Computed values

With PBEsol, we obtain for TlPbClI2 (P4/mmm) a cell length a of 6.233 Å, a c lattice constant of 5.461 Å, a ρ of 5.486 g/cm³, a mean distance to the closest neighbouring atom of 3.167 Å, a distance from lead to the closest atom in its first coordination shell of 2.730 Å and a largest Pb–ligand distance in the first coordination shell of 2.730 Å.
With rev-vdW-DF2, we obtain for WMoTe4 (Cm) ((100) in-plane biaxial strain of +1%) a cell length a of 14.17 Å, a unit cell dimension b of 3.592 Å, a c lattice constant of 6.222 Å, a ρ of 8.379 g/cm³, a mean distance to the closest neighbouring atom of 2.746 Å and a distance from tungsten to the closest atom in its first coordination shell of 2.745 Å.
With PBE, we obtain for Nb2CSi (R-3m) a cell length a of 3.179 Å, a c lattice constant of 19.54 Å, a ρ of 6.578 g/cm³, a mean distance to the closest neighbouring atom of 2.331 Å, a distance from silicon to the closest atom in its first coordination shell of 2.769 Å and a largest Si–ligand distance in the first coordination shell of 2.769 Å.
Calculations on KLiBi2O6 (R32) with PBEsol yield a cell length a of 5.745 Å, a c lattice constant of 14.27 Å, a ρ of 6.841 g/cm³ and a mean distance to the closest neighbouring atom of 2.154 Å.
With PBEsol, we obtain for Co3Pt2Cu3 (P4mm) ((001) in-plane biaxial strain of -1%) a cell length a of 3.609 Å, a c lattice constant of 7.355 Å, a ρ of 13.13 g/cm³, a mean distance to the closest neighbouring atom of 2.508 Å, a distance from cobalt to the closest atom in its first coordination shell of 2.441 Å and a largest Co–ligand distance in the first coordination shell of 2.676 Å.
Calculations on SrBaRhO4 (I4mm) (-1.2% biaxial strain in the (001) plane) with PBEsol yield a cell length a of 3.882 Å, a c lattice constant of 13.02 Å, a ρ of 6.633 g/cm³, a mean distance to the closest neighbouring atom of 2.154 Å, a distance from strontium to the closest atom in its first coordination shell of 2.576 Å and a largest Sr–ligand distance in the first coordination shell of 2.750 Å.
Calculations on WMo (R-3m) (pressure: 6 GPa) with PBEsol yield a cell length a of 2.947 Å, a c lattice constant of 12.43 Å, a ρ of 14.90 g/cm³, a mean distance to the closest neighbouring atom of 2.681 Å, a distance from tungsten to the closest atom in its first coordination shell of 2.681 Å and a largest W–ligand distance in the first coordination shell of 2.947 Å.
With PBE, we obtain for MgZn2HgSe4 (Pmm2) (-1% biaxial strain in the (001) plane) a cell length a of 4.139 Å, a unit cell dimension b of 8.249 Å, a c lattice constant of 6.060 Å, a ρ of 5.390 g/cm³, a mean distance to the closest neighbouring atom of 2.526 Å and a distance from magnesium to the closest atom in its first coordination shell of 2.580 Å.